Calculated properties

Fe3IrPt3Ni5 [No. 47]; revPBE (remark: doubtful: it includes the strain energy of another functional's geometry); formation energy -0.07 eV per atom
Sn3SeO6 [No. 2], +1.6% biaxial strain in the (001) plane; DFT-LDA (remark: doubtful); mh* (harmonic average over directions) 2.251 m0